(100)-oriented MoPt surface (Pmma, no. 51), t_film = 6.7 Å by WC (remark: doubtful: it includes the strain energy of another functional's geometry) → surface energy per unit area 2.65 J/m^2
CoRu (R-3m), (11-20) surface, 9.0 Å film by LDA (remark: doubtful: it includes the strain energy of another functional's geometry) → surface energy per unit area 3.46 J/m^2
Mg3ZnO4 (P4/mmm), (110) surface, 6.3 Å film by r²SCAN (remark: doubtful: it includes the strain energy of another functional's geometry) → surface energy per unit area 1.03 J/m^2
CuPt-ordered InAlP2 (R3m), (11-20) surface, 10.1 Å film by r²SCAN (remark: doubtful: it includes the strain energy of another functional's geometry) → surface energy per unit area 0.82 J/m^2
(100)-oriented beta-NaFeO2-type MgSiN2 surface, t_film = 8.0 Å by PET-MAD-S 1.6 (machine-learned potential) → surface energy per unit area 2.02 J/m^2
(11-20)-oriented FePtSi4 surface (R-3m, no. 166), t_film = 5.7 Å by GGA-PBE (remark: doubtful: it includes the strain energy of another functional's geometry) → surface energy per unit area 1.35 J/m^2
(11-20)-oriented CdSnTe3 surface (R3m, no. 160), t_film = 6.6 Å by r²SCAN (remark: doubtful: it includes the strain energy of another functional's geometry) → surface energy per unit area 0.25 J/m^2
Nb2AsP (Imm2), (010) surface, 8.5 Å film by GGA-PBEsol → surface energy per unit area 2.80 J/m^2
(110)-oriented Heusler MnNi2Sb surface, t_film = 8.4 Å by r2SCAN+rVV10 (remark: doubtful: it includes the strain energy of another functional's geometry) → surface energy per unit area 1.23 J/m^2
(010)-oriented HfGeO4 surface (Cmmm, no. 65), t_film = 13.4 Å by GGA-PBEsol (remark: doubtful: it includes the strain energy of another functional's geometry) → surface energy per unit area 1.22 J/m^2
(100)-oriented beta-Sn-type InSb surface, t_film = 8.7 Å by PET-MAD-S 1.6 (machine-learned potential) → surface energy per unit area 0.41 J/m^2
(11-20)-oriented ordered MnS0.5Se0.5 surface (P3m1, no. 156), t_film = 4.0 Å by PET-OMat-S (machine-learned potential) (remark: not the ground state) → surface energy per unit area 0.35 J/m^2
Mg6SiGe2 (Immm), (001) surface, 20.2 Å film by GGA-PBEsol → surface energy per unit area 0.87 J/m^2
(11-20)-oriented InAlO3 surface (R3m, no. 160), t_film = 6.5 Å by r²SCAN → surface energy per unit area 1.44 J/m^2
trigonal Te (P3221), (0001) surface, 4.0 Å film by GGA-PBE → surface energy per unit area 0.38 J/m^2
In2PAs (R-3m), (11-20) surface, 3.9 Å film by GGA-PBE (remark: doubtful: it includes the strain energy of another functional's geometry) → surface energy per unit area 0.39 J/m^2
(100)-oriented TiNbSi2 surface (Immm, no. 71), t_film = 3.6 Å by GGA-PBE → surface energy per unit area 1.95 J/m^2
(0001)-oriented C40 NbSi2 surface (P6422, no. 181), t_film = 6.6 Å by PET-OMAD-S (machine-learned potential) → surface energy per unit area 2.13 J/m^2
NbCo2Al (P4/mmm), (110) surface, 5.9 Å film by MACE-MPA-0 (machine-learned potential) → surface energy per unit area 2.07 J/m^2
Cd2ZnS2Se (P3m1), (11-20) surface, 6.2 Å film by GGA-PBE → surface energy per unit area 0.36 J/m^2
(11-20)-oriented Ni2GaAl2 surface (P3m1, no. 156), t_film = 4.0 Å by SevenNet-0 (machine-learned potential) → surface energy per unit area 1.24 J/m^2
(001)-oriented ordered SrHf0.5Zr0.5O3 surface (P21/c, no. 14), t_film = 8.8 Å by GGA-PBEsol (remark: doubtful: it includes the strain energy of another functional's geometry) → surface energy per unit area 1.31 J/m^2
(100)-oriented CdSnO3 surface (C2/m, no. 12), t_film = 17.4 Å by MACE-MPA-0+D3(BJ) (machine-learned potential) → surface energy per unit area 0.85 J/m^2
(010)-oriented ordered Hf0.5Ti0.5O2 surface (P21212, no. 18), t_film = 7.6 Å by MACE-MPA-0+D3(BJ) (machine-learned potential) → surface energy per unit area 1.48 J/m^2
(100)-oriented NbW surface (Cmmm, no. 65), t_film = 6.4 Å by PW91 (remark: doubtful: it includes the strain energy of another functional's geometry) → surface energy per unit area 3.38 J/m^2
(010)-oriented ordered In0.4Ga0.4Al0.2P surface (Imm2, no. 44), t_film = 6.0 Å by GGA-PBEsol → surface energy per unit area 0.87 J/m^2
(11-20)-oriented HfNbCN surface (R3m, no. 160), t_film = 9.6 Å by LDA (remark: doubtful: it includes the strain energy of another functional's geometry) → surface energy per unit area 3.23 J/m^2
(110)-oriented bcc Ta surface, t_film = 20.9 Å by LDA (remark: doubtful: it includes the strain energy of another functional's geometry) → surface energy per unit area 2.69 J/m^2; vs measured: Ta (Im-3m): mean surface energy = 2.5 J/m² (solid at melting point)
MnFe2 (Fmmm), (001) surface, 5.9 Å film by GGA-PBE (remark: doubtful: it includes the strain energy of another functional's geometry) → surface energy per unit area 2.90 J/m^2
(001)-oriented B1 InN surface, t_film = 11.6 Å by GGA-PBE (remark: doubtful: it includes the strain energy of another functional's geometry) → surface energy per unit area 0.77 J/m^2
(100)-oriented IrNiGe2 surface (Pmn21, no. 31), t_film = 7.3 Å by MACE-MPA-0 (machine-learned potential) → surface energy per unit area 1.37 J/m^2
(001)-oriented InSe surface (Pnnm, no. 58), t_film = 12.4 Å by LDA (remark: doubtful: it includes the strain energy of another functional's geometry) → surface energy per unit area 0.69 J/m^2